First-principles data

[PBEsol] PdNiSi2 [Pmn2_1], +3% strain along the [001] axis, no transverse cell relaxation: N(E) within ~0.2 eV of EF = 0.273 states/eV per atom
[B3LYP] ordered Sn0.5Si0.5O2 [C222_1], (001) biaxial strain, ε = +1%: calculated band gap Eg = 5.07 eV
[PET-OMat-S (machine-learned potential)] Cd2AsBr, 2D slab, uniaxial ΔL/L0 = +0.8% along the in-plane direction orthogonal to a shortest lattice vector: strain energy per atom = 0.234 meV per atom, uniaxial stress (tension positive) = 0.218 N/m
[RPBE] ordered Mg0.5Zn0.25Cd0.25O [P-4m2], +2% strain applied along the [110] axis: strain energy per atom = 0.975 meV per atom, stress along the uniaxial loading direction (positive for tension) = 1.188 GPa
[MACE-MPA-0 (machine-learned potential)] ordered Zn0.25Cd0.75S [Cm], P1 ordering, 46% unlike pairs: cell volume per atom = 24.6 A^3/atom
[PBE] RbMoRuAs2 [I-4m2]: lattice parameter along the a axis = 3.892 angstrom, c-axis length = 15.50 angstrom, ρ = 6.116 g/cm³, avg. NN distance rNN = 2.743 angstrom, shortest center-to-vertex distance in the Rb coordination polyhedron = 3.548 angstrom, distance from Rb to its farthest first-shell neighbor = 4.336 angstrom
[r2SCAN] NiCu [P-6m2] (remark: doubtful): N(E) within ~0.2 eV of EF = 0.737 states/eV per atom, spin polarisation near the Fermi level = -41.04 %, highest spin magnetic moment among all atomic sites = 0.274 μ_B
[WC] BiSbTe3, 2D slab, +3% equibiaxial in-plane strain: conduction band minimum below the vacuum level = 4.66 eV
[GW (G₀W₀@PBE)] NaSbF6 [Fm-3m]: calculated band gap Eg = 9.95 eV
[Stillinger-Weber (force field)] Zn6SSe5 [Cm]: incompressibility = 70 GPa
[PBE] NbMn2Al [Fm-3m], ferromagnetic (110) sheets with alternating magnetization: calculated band gap Eg = 0.00 eV
[BLYP] ordered W0.2Mo0.8C [Amm2]: N(E) within ~0.2 eV of EF = 0.206 states/eV per atom